Computed values

Formula & Space group & System & Functional & Remark & Result \\
\hline
amorphous InGaZnO4 & - & O atom (bonded to 1 In, 1 Ga and 2 Zn; 3.50 Å from the defect) at an O vacancy holding one H (charge -1; as H on metal; the missing O was bonded to 1 Ga and 3 Zn; nearest metals Zn at 1.8 Å, Zn at 1.9 Å, Zn at 2.0 Å, Ga at 3.0 Å and In at 3.3 Å) & LAK on r2SCAN geometries & such values missed their lab check; a learned potential made the glass; it may ionize in a larger cell; metals trap two of the electrons, and in HSE06 such forms are almost never as stable as charge +1 & ¹⁷O quadrupole coupling constant (C_Q) -2.24 MHz \\
Si(100)-(2×1) surface with every surface dimer terminated by one F per atom & - & etch step (*Ge)SiF3 + F(g) → *Ge• + SiF4(g) (F• breaking the last Si-Ge back bond, from the Si side; once the site has reacted with 2 F2; Ge in place of two of the site's Si neighbours), simulation cell with a 1.18 nm² cross-section parallel to the surface & HSE06-D3(BJ)//r2SCAN+rVV10 & not checked against measurements; other bonds change too & E$_{rxn}$, isolated reactants to isolated products -4.25 eV; energy of the adsorbed product state with respect to the separated reactants -4.68 eV; E$_{des}$(product) 0.43 eV \\
CdI2-type CoO$_{2}$ & - & - & r2SCAN+rVV10//rev-vdW-DF2 & not checked against measurements; has imaginary modes; open d shells are described poorly without a U & ΔH$_{f}$(298 K) from Co(s) and O$_{2}$(g, 1 bar), harmonic approximation -1.051 eV per atom \\
electron-impact fragmentation of TeCl(SH) gas into the cation Te(SH)⁺ and the atomic anion Cl⁻ & - & - & B2GP-PLYP-D3(BJ)//ωB97X-D3(BJ) & not checked against measurements; a ground state's spin is unsure & thermochemical reaction threshold ΔE(0 K) 7.48 eV \\
adsorbed WCl$_{5}$ on CH$_{3}$-terminated amorphous SiO$_{2}$, with 4.1 CH$_{3}$ per nm² bonded to surface Si & - & molecular adsorption, coverage 0.69 nm⁻² & HSE06-D3//r2SCAN+rVV10 & not checked against measurements; one small patch, and a learned potential made the glass & binding energy to the surface (negative if bound) -0.72 eV \\
a shorted capacitor of wurtzite GaN (0001) between NiAl(110) electrodes & - & 8 cation planes thick, CsCl-type NiAl strained to fit the film, abrupt single-domain model & PBEsol with a finer k-mesh on r2SCAN+rVV10 geometries & the same calculation in HSE06 missed its lab check; a band edge is near the Fermi level in r2SCAN+rVV10, so carriers may spill into the film; in GaN, electron barriers came out too high and hole barriers too low & electron barrier height for polarization directed away from the interface 0.16 eV; Φ$_{n}$ (P pointing toward the interface) 0.88 eV; hole injection barrier at the electrode from which the polarization points away 1.75 eV; hole Schottky barrier height with polarization pointing toward the interface 1.02 eV \\
layered hexagonal (held flat) AlN with B on 25% of the cation sites, with the dopants confined to every second basal plane & - & stress-free, Al36B12N48 cell & HSE06 on r2SCAN+rVV10 geometries & this method missed its lab check & calculated band gap (counting any defect levels) 4.43 eV \\
rock-salt MgO with 4 Be for Mg in 16 formula units & - & one quasi-random cell, (111) film clamped to the lattice of VN, space group P1, pseudocubic axes a ≤ b ≤ c & r2SCAN+rVV10 & this method missed its lab check; for one orientation of the dopants; r2SCAN+rVV10 missed a lab check of how strain shifts anatase's soft mode & soft phonon frequency for polarization along a 441 cm-1; frequency of the b-polarised soft phonon 419 cm-1; soft-mode frequency along the c axis 441 cm-1; Δε$_{soft}$/ε$_{ion}$ along a 0.09; ratio of the soft-mode dielectric strength to the ionic permittivity along b 0.11; fraction of the c-axis ionic permittivity due to the soft mode 0.07 \\
amorphous 4:2:3 indium-gallium-zinc oxide & - & Ga atom (bonded to 5 O at 1.83 to 2.08 Å), defect-free, melt-quenched sample 6 & HSE06 on r2SCAN geometries & such values missed their lab check; a learned potential made the glass & ⁷¹Ga C_Q -14.0 MHz \\
free-standing (011) slab of polar orthorhombic (Pca21) ZrO$_{2}$ with 8 cation layers & - & polar c axis, coverage of 1 HCl per 38 Å² on each face & r2SCAN+rVV10 & not checked against measurements; it may have no barrier to the lower form; only metastable & (d_7,8 − d$_{bulk}$)/d$_{bulk}$ for cation planes numbered from the +P face -11.5 % \\
aluminum–platinum neutral-atom pair in isolation & - & lowest electronic state found, relative to the separated-atom limit & scalar-relativistic LDA & not checked against measurements; lacks spin-orbit coupling, which matters here & pair potential V(r) at r = 1.5 Å 6.293 eV; pair potential V(r) at r = 1.6 Å 1.591 eV; pair potential V(r) at r = 1.8 Å -3.307 eV; pair potential V(r) at r = 2 Å -5.011 eV \\
CH3 adsorbed on TiN(111), with a full layer of NH in the places of the next N & - & coverage 1.08 per nm², intact & r2SCAN+rVV10 & an idealized termination; at best metastable, as a reacted form is lower in r2SCAN+rVV10; a bond of the surface opens & net atoms-in-molecules (Bader) charge on the adsorbate 0.33 e; Φ(with adsorbate) − Φ(without adsorbate) 0.02 eV; size of the Hirshfeld-partitioned spin moment on the adsorbed species 0.00 μB \\
amorphous 1:3:6 indium-gallium-zinc oxide & - & In atom (with a share of the trapped electrons; neighbours O at 2.18, 2.22, 2.28 and 2.28 Å; nearest metal Zn at 2.94 Å; 2.71 Å from the defect) at interstitial H (charge -1; as a hydroxyl; nearest metals Zn at 2.4 Å, Zn at 2.4 Å, Zn at 2.6 Å, Zn at 2.7 Å and In at 2.7 Å) & DFT-r2SCAN & not checked against measurements; a learned potential made the glass; it may ionize in a larger cell; metals trap two of the electrons, and in HSE06 such forms are almost never as stable as charge +1; without the cell's charged background, about 0.2 eV higher per unit of positive charge; with the core hole its sign may differ & initial-state In 1s binding energy relative to the average for indium in the defect-free film 0.40 eV; initial-state In 1s core-level shift (CLS) from the same atom's binding energy in the pristine structure 0.12 eV \\
GaN & P6$_{3}$mc & wurtzite-type, uniaxial tension along [2$\bar{1}$$\bar{1}$0] superimposed on a constant 4 GPa hydrostatic pressure, other stresses relaxed, stress and strain excluding the hydrostatic preload & DFT-r2SCAN & - & strain perpendicular to both the pulling direction and [0001] at 26.2% axial extension -12.9 % \\
hcp Ru(0001)–S–Ru(0001) junction with 3.5 S atoms per nm² & - & written bottom/top, parallel close-packed rows & DFT-r2SCAN & an idealized interface & mean Bader partial charge of S in the interlayer -0.59 e; shortest S–Ru interatomic distance 2.31 Å \\
gas-phase dissociation Si(O)MeF → SiMeF + O & - & - & CCSD(T)//ωB97X-D3(BJ) & not checked against measurements & bond strength (BDE, 0 K) 6.19 eV \\